chlorine-passivated Si(100)-2×1 surface with one chlorine atom on each dimer atom, etch step (*Si)2(*SiCl)SnCl + HCl(g) → (*Si)2SnCl2 + *SiHCl (HCl breaking the Sn-Si dimer bond; Sn in place of the reacting Si atom), 1.18 nm² cell / r2SCAN+rVV10 / Sn-Cl distance at the transition state (a bond that the reaction forms) 2.92 Å / Si-H distance at the transition state (a bond that the reaction forms) 1.70 Å / Cl-H distance at the transition state (a bond that the reaction breaks) 1.73 Å / Sn-Si distance at the transition state (a bond that the reaction breaks) 3.11 Å / lower bound on the transition state's imaginary frequency 802 cm-1
α-cristobalite SiO2(101) with 4.9 single silanols per nm², etch step (*O)3SnF + HCl(g) → (*O)2SnClF···*OH (HCl adding across the Sn-O back bond; Sn in place of the reacting Si atom), 1.63 nm² cell / r2SCAN+rVV10 / Sn-Cl distance at the transition state (a bond that the reaction forms) 2.68 Å / O-H distance at the transition state (a bond that the reaction forms) 1.47 Å / Cl-H distance at the transition state (a bond that the reaction breaks) 1.40 Å / lower bound on the transition state's imaginary frequency 269 cm-1